Computed values

Q: What does MACE-MPA-0 (machine-learned potential) give for hexagonal Ta2HfN3 (space group P-6)?
A: The second-order elastic constant C44 is 98.09 GPa, the Poisson's ratio (Hill) is 0.340, the vL (polycrystal) is 5.274 km s⁻¹, the speed of sound (shear waves, polycrystal) is 2.598 km s⁻¹ and the Debye characteristic temperature from elastic data is 382.8 K.

Q: What does rigid-ion Morse (force field) give for alpha-LiAlO2?
A: The second-order elastic constant C44 is 77.45 GPa, the Poisson's ratio (Hill) is 0.261, the vL (polycrystal) is 9.775 km s⁻¹, the speed of sound (shear waves, polycrystal) is 5.561 km s⁻¹ and the Debye characteristic temperature from elastic data is 922.4 K.
Experiment gives LiAlO2 (phase not stated) a Debye temperature of 676 K (calorimetric, low-temperature heat capacity).

Q: What does PET-MAD-S 1.6 (machine-learned potential) give for α-MoB2?
A: The second-order elastic constant C44 is 144.3 GPa, the Poisson's ratio (Hill) is 0.233, the vL (polycrystal) is 7.414 km s⁻¹, the speed of sound (shear waves, polycrystal) is 4.377 km s⁻¹ and the Debye characteristic temperature from elastic data is 700.4 K.
As measured, MoB2 (phase not stated) has a Debye temperature of 534 K (calorimetric, low temperature, acoustic modes only convention, low-temperature heat capacity).

Task: estimate the PET-OMat-S (machine-learned potential) result for tetragonal Fe9Ga2Ge (space group I4/mmm).
Answer: second-order elastic constant C44 120.6 GPa

Task: estimate the RPBE result for cubic WS3 (space group Pm-3m).
Answer: second-order elastic constant C44 24.78 GPa, Poisson's ratio (Hill) 0.301, vL (polycrystal) 5.784 km s⁻¹, speed of sound (shear waves, polycrystal) 3.087 km s⁻¹ and Debye characteristic temperature from elastic data 345.2 K

Q: What does PET-MAD-S 1.6 (machine-learned potential) give for rhombohedral LuCuPF (space group R3m)?
A: The second-order elastic constant C44 is 44.34 GPa, the Poisson's ratio (Hill) is 0.282, the vL (polycrystal) is 4.752 km s⁻¹, the speed of sound (shear waves, polycrystal) is 2.620 km s⁻¹ and the Debye characteristic temperature from elastic data is 351.4 K.

Q: What does DFT (PBEsol) give for Ga5PAs3Sb (space group R3m)?
A: The second-order elastic constant C44 is 35.87 GPa, the Poisson's ratio (Hill) is 0.254, the Vickers hardness (empirical model) is 5.889 GPa, the vL (polycrystal) is 4.780 km s⁻¹, the speed of sound (shear waves, polycrystal) is 2.744 km s⁻¹ and the Debye characteristic temperature from elastic data is 317.8 K.

Task: estimate the PBE+D3(BJ) result for rhombohedral Mg2SbBr (space group R3m) (remark: doubtful).
Answer: second-order elastic constant C44 8.50 GPa and Poisson's ratio (Hill) 0.389

Task: estimate the r2SCAN meta-GGA result for Ag.
Answer: second-order elastic constant C44 45.66 GPa
In the lab, it shows a C44 of 46.1 GPa (A1, single crystal, 298 K, adiabatic).

Task: estimate the SevenNet-l3i5 (machine-learned potential) result for rhombohedral Mn2HfTiO6 (space group R3).
Answer: second-order elastic constant C44 40.29 GPa, Poisson's ratio (Hill) 0.348, vL (polycrystal) 6.021 km s⁻¹, speed of sound (shear waves, polycrystal) 2.908 km s⁻¹ and Debye characteristic temperature from elastic data 426.9 K

Task: estimate the PET-OMat-S+D3(BJ) (machine-learned potential) result for trigonal Hg2STe (space group P3m1) (lattice parameters set to Cd2STe values).
Answer: second-order elastic constant C44 5.69 GPa, Poisson's ratio (Hill) 0.422, vL (polycrystal) 2.802 km s⁻¹, speed of sound (shear waves, polycrystal) 1.028 km s⁻¹ and Debye characteristic temperature from elastic data 112.1 K

Task: estimate the PET-MAD-S 1.6 (machine-learned potential) result for hexagonal NaPbSi (space group P6_3/mmc).
Answer: second-order elastic constant C44 19.81 GPa and Poisson's ratio (Hill) 0.373

Task: estimate the MACE-MPA-0 (machine-learned potential) result for TiSi4C5 (space group R3m).
Answer: second-order elastic constant C44 91.45 GPa

Q: What does MACE-MPA-0+D3(BJ) (machine-learned potential) give for SrAl2ZrO6 (space group P4/mmm)?
A: The second-order elastic constant C44 is 141.7 GPa.

Task: estimate the SevenNet-l3i5 (machine-learned potential) result for tetragonal RuCuAl4 (space group I422).
Answer: second-order elastic constant C44 30.14 GPa

Task: estimate the PET-MAD-S 1.6 (machine-learned potential) result for rhombohedral In4GaP3Sb2 (space group R3m).
Answer: second-order elastic constant C44 24.31 GPa, Poisson's ratio (Hill) 0.295, Vickers hardness (empirical model) 3.843 GPa, vL (polycrystal) 4.142 km s⁻¹, speed of sound (shear waves, polycrystal) 2.232 km s⁻¹ and Debye characteristic temperature from elastic data 243.9 K